First-principles data

4H-SiC, B-O pair (B(Si)–O(i)), energetically preferred configuration in each charge state / r2SCAN (remark: not checked against measurements) / relaxation volume of the defect with charge -1, electron chemical potential at the VBM: 3.3 Å^3 / relaxation volume in charge state -1 with the Fermi level at the conduction band minimum: 2.9 Å^3 / dE_f/dε_∥ ((001) biaxial strain, tension positive, charge state -1, E_F = E_VBM): -130 meV/% / strain sensitivity of the defect formation energy under [100] uniaxial tensile stress, signed minimum over orientations (q = -1, Fermi level at VBM): -117 meV/% / strain coefficient of the formation energy (tension positive) for uniaxial loading along [100] with free lateral relaxation, most positive over orientations, charge -1, Fermi level at E_V: 77 meV/%
GaN, As-B pair (As(N)–B(Ga)), energetically preferred configuration in each charge state / r2SCAN (remark: not checked against measurements) / relaxation volume of the defect with charge +1, electron chemical potential at the VBM: 5.2 Å^3 / relaxation volume in charge state +1 with the Fermi level at the conduction band minimum: 10.9 Å^3 / dE_f/dε_∥ ((001) biaxial strain, tension positive, charge state +1, E_F = E_VBM): -115 meV/% / strain sensitivity of the defect formation energy under [100] uniaxial tensile stress, signed minimum over orientations (q = +1, Fermi level at VBM): -44 meV/% / strain coefficient of the formation energy (tension positive) for uniaxial loading along [100] with free lateral relaxation, most positive over orientations, charge +1, Fermi level at E_V: -29 meV/%
Si, Mn at an interstitial site (Mn(i)), at the lowest point of the migration energy curve / HSE06 (remark: the same calculation in r2SCAN missed its lab check) / relaxation volume of the defect with charge +1, electron chemical potential at the VBM: 7.3 Å^3 / relaxation volume in charge state +1 with the Fermi level at the conduction band minimum: 4.4 Å^3
monoclinic HfO2 (space group P2_1/c, #14), Cu at an interstitial site (Cu(i)), at the lowest point of the migration energy curve / HSE06 (remark: a rival form or path lies close; not checked against measurements) / relaxation volume of the defect with charge +2, electron chemical potential at the VBM: 7.0 Å^3 / relaxation volume in charge state +2 with the Fermi level at the conduction band minimum: 7.1 Å^3
AlN, P at the N position (P(N)), energetically preferred configuration in each charge state / DD-r2SCAN (remark: not checked against measurements) / relaxation volume of the defect with charge +2, electron chemical potential at the VBM: 13.7 Å^3 / relaxation volume in charge state +2 with the Fermi level at the conduction band minimum: 27.7 Å^3 / dE_f/dε_∥ ((001) biaxial strain, tension positive, charge state +2, E_F = E_VBM): -191 meV/% / strain sensitivity of the defect formation energy under [100] uniaxial tensile stress, signed minimum over orientations (q = +2, Fermi level at VBM): -100 meV/% / strain coefficient of the formation energy (tension positive) for uniaxial loading along [100] with free lateral relaxation, most positive over orientations, charge +2, Fermi level at E_V: -52 meV/%